| formula | space group | functional | atomic volume [Å3/atom] |
|---|---|---|---|
| Mg8Ag2In | Imm2 | r2SCAN | 21.1 |
| InSb2O4Cl | P4/mmm, no. 123 | r2SCAN | 15.1 |
| PdRhRu12 | P2/m, no. 10 | SG4 | 13.4 |
| Sc4Ni8Pt8ZnAu3 | Fmm2, no. 42 | PBEsol | 14.6 |
| Mg3CdHf4Bi4 | Amm2 | PET-OMat-S (machine-learned potential) | 25.0 |
| HfMoO4 | I41/amd | PBEsol | 10.3 |
| SrMgGe3 | Cmcm, no. 63 | PET-MAD-S 1.6 (machine-learned potential) | 23.3 |
| Ag4SnSiS2Te4 | Cm | PBEsol | 27.4 |